| Compound | Symmetry | System | Functional | Remark | in-plane (⊥ c) lattice thermal conductivity at room temperature [W/(m K)] | Phonon thermal conductivity parallel to the c-axis at room temperature [W/(m K)] |
|---|---|---|---|---|---|---|
| rutile SnO2 | P42/mnm | C on O's site, charge -1, 1 unpaired electron, no free-carrier scattering, 1e20 defects/cm³ | PBEsol (partly with r2SCAN force constants) + T-matrix and Boltzmann transport | the same calculation in r2SCAN missed its lab check on dopants that give free carriers; the defect's scattering is probably a little low; leaves out scattering by the defect's spin or reorientation | 30.0 | 43.6 |